Calculated properties

Calculations on Sr2PtGa3 (space group P-6m2) with r²SCAN yield a minimum Ga–Ga interatomic distance of 2.49 angstrom, a closest Pt–Ga contact distance of 2.49 angstrom and a closest Sr–Ga contact distance of 3.37 angstrom. Calculations on Cr2CoNi9 (space group P4/mmm) with r²SCAN yield a closest Co–Ni contact distance of 2.46 angstrom, a minimum Ni–Ni interatomic distance of 2.46 angstrom and a closest Cr–Ni contact distance of 2.49 angstrom. Calculations on LiAg2Cl4 (space group Imma) with r²SCAN yield a closest Ag–Cl contact distance of 2.46 angstrom and a closest Li–Cl contact distance of 2.49 angstrom. With r²SCAN, we obtain for LiAuGa2Se4 (space group I-4) a closest Ga–Se contact distance of 2.42 angstrom, a closest Li–Se contact distance of 2.54 angstrom and a closest Au–Se contact distance of 2.61 angstrom. With r²SCAN+rVV10, we obtain for RbUOCl4 (space group C2/m) a closest U–O contact distance of 2.06 angstrom, a closest U–Cl contact distance of 2.57 angstrom and a closest Rb–Cl contact distance of 3.34 angstrom. Calculations on Zr4CuGa (space group I422) with r²SCAN yield a closest Cu–Ga contact distance of 2.47 angstrom and a closest Zr–Cu contact distance of 2.89 angstrom. Calculations on Mg30CrVO32 (space group P4/mmm) with r²SCAN+U yield a closest Mg–O contact distance of 2.03 angstrom, a closest Cr–O contact distance of 2.05 angstrom and a closest V–O contact distance of 2.14 angstrom. With r²SCAN, we obtain for Mg2Ag8Sn (space group C2/m) a closest Mg–Ag contact distance of 2.83 angstrom, a minimum Ag–Ag interatomic distance of 2.84 angstrom and a closest Ag–Sn contact distance of 2.92 angstrom. With r²SCAN, we obtain for SrScIn2 (space group P4/mmm) a closest Sc–In contact distance of 3.34 angstrom and a closest Sr–In contact distance of 3.34 angstrom. With r²SCAN+U, we obtain for La2CuFeO6 (space group R-3) a closest Fe–O contact distance of 1.97 angstrom, a closest Cu–O contact distance of 1.99 angstrom and a closest La–O contact distance of 2.43 angstrom. With r²SCAN, we obtain for Y2Rh3GaGe4 (space group P-4m2) a closest Rh–Ge contact distance of 2.39 angstrom, a closest Ga–Ge contact distance of 2.56 angstrom and a closest Y–Ge contact distance of 3.16 angstrom. With r²SCAN, we obtain for Zr2Ti3Ru (space group R-3m) a closest Ti–Ru contact distance of 2.56 angstrom and a minimum Zr–Zr interatomic distance of 2.94 angstrom. With r²SCAN+rVV10, we obtain for C28H40N2 (space group P-1) a closest C–H contact distance of 1.08 angstrom, a closest C–N contact distance of 1.28 angstrom and a minimum C–C interatomic distance of 1.39 angstrom. Calculations on Nb6RhZn (space group I4/mmm) with r²SCAN yield a minimum Nb–Nb interatomic distance of 2.78 angstrom, a closest Nb–Rh contact distance of 2.81 angstrom and a closest Nb–Zn contact distance of 2.81 angstrom. With r²SCAN+rVV10, we obtain for BaBiAs2 (space group C2/m) a minimum As–As interatomic distance of 2.46 angstrom, a closest Bi–As contact distance of 2.76 angstrom and a closest Ba–As contact distance of 3.31 angstrom. Calculations on FeAsO (space group P21/c) with r²SCAN yield a closest As–O contact distance of 1.90 angstrom and a closest Fe–O contact distance of 2.03 angstrom. With r²SCAN, we obtain for CrRuRhGe (space group F-43m) a closest Cr–Rh contact distance of 2.60 angstrom, a closest Cr–Ru contact distance of 2.60 angstrom and a closest Ru–Ge contact distance of 2.60 angstrom. Calculations on Sr3MgTc2O9 (space group P-3m1) with r²SCAN yield a closest Tc–O contact distance of 1.90 angstrom, a closest Mg–O contact distance of 2.03 angstrom and a closest Sr–O contact distance of 2.75 angstrom. With r²SCAN, we obtain for FeCoPd2 (space group Cm) a closest Fe–Co contact distance of 2.39 angstrom, a closest Fe–Pd contact distance of 2.60 angstrom and a closest Co–Pd contact distance of 2.61 angstrom. With r²SCAN, we obtain for ErZn12 (space group I4/mmm) a minimum Zn–Zn interatomic distance of 2.54 angstrom and a closest Er–Zn contact distance of 3.09 angstrom. With r²SCAN+rVV10, we obtain for NaInThCl6 (space group P-31c) a closest Th–Cl contact distance of 2.69 angstrom, a closest Na–Cl contact distance of 2.78 angstrom and a closest In–Cl contact distance of 3.13 angstrom. With r²SCAN+rVV10, we obtain for LiSr3Bi2H (space group Pnma) a closest Li–H contact distance of 2.14 angstrom, a closest Sr–H contact distance of 2.57 angstrom and a closest Li–Bi contact distance of 2.85 angstrom. With r²SCAN+U+rVV10, we obtain for C2H6FeO6 (space group P21/c) a closest H–O contact distance of 0.98 angstrom, a closest H–C contact distance of 1.10 angstrom, a closest C–O contact distance of 1.25 angstrom and a closest Fe–O contact distance of 2.07 angstrom. Calculations on CdAl2SiO6 (space group C2/c) with r²SCAN yield a closest Si–O contact distance of 1.62 angstrom, a closest Al–O contact distance of 1.77 angstrom and a closest Cd–O contact distance of 2.29 angstrom. Calculations on ordered AgTe1.5S0.5 (space group Cc) with r²SCAN+rVV10 yield a closest Te–S contact distance of 2.42 angstrom, a closest Ag–S contact distance of 2.50 angstrom and a closest Ag–Te contact distance of 2.74 angstrom. With r²SCAN, we obtain for LaNb8O14 (space group Pbam) a closest Nb–O contact distance of 1.93 angstrom and a closest La–O contact distance of 2.58 angstrom. With r²SCAN, we obtain for La2Au (space group C2/m) a minimum Au–Au interatomic distance of 3.09 angstrom and a closest La–Au contact distance of 3.12 angstrom. With r²SCAN, we obtain for Pd8AgSb2 (space group Immm) a closest Pd–Sb contact distance of 2.68 angstrom and a closest Pd–Ag contact distance of 2.76 angstrom. Calculations on Hf2VAl3 (space group P63/mmc) with r²SCAN yield a minimum Al–Al interatomic distance of 2.61 angstrom, a closest V–Al contact distance of 2.65 angstrom and a closest Hf–Al contact distance of 3.04 angstrom. With r²SCAN, we obtain for NaPdPtO4 (space group Imma) a closest Pt–O contact distance of 2.02 angstrom, a closest Pd–O contact distance of 2.05 angstrom and a closest Na–O contact distance of 2.23 angstrom. With r²SCAN+U, we obtain for barium manganate (space group P212121) a closest Mn–O contact distance of 1.63 angstrom and a closest Ba–O contact distance of 2.75 angstrom. Calculations on RbIrO3 (space group Cmcm) with r²SCAN yield a closest Ir–O contact distance of 1.92 angstrom and a closest Rb–O contact distance of 2.82 angstrom.